## w-aluminium nitride, silicon–boron defect pair (Si_Al–B_Al), charge 0, C1 symmetry, local vibrational mode: the 2nd highest of 3, mostly of atoms other than the defect's B and Si, in a phonon gap
RPBE at r2SCAN's lattice results
remark: its lab check passed, but had no case like this
wave number within the harmonic approximation: 600 cm^-1

## interstitial silicon beneath the stepped Rh(211) surface, 1.4 Si atoms/nm², most stable site 2.15 to 4.3 Å deep
rev-vdW-DF2 results
remark: metastable, as a structure with a displaced host atom lies over 1 eV lower
maximum displacement of the host atoms: 0.45 Å
E_strain(host): 3.23 eV